| Compound | Functional | Remark | Interfacial work of separation [J/m^2] | Work of adhesion W_ad (at most 2γ_metal) [J/m^2] | Contact angle (CA) [deg] |
|---|---|---|---|---|---|
| rutile-type TiO2(101) covered by Pd(111) | r2SCAN+rVV10 | this method failed a lab check: a work of adhesion's change between two substrates | 1.21 | 1.21 | 111 |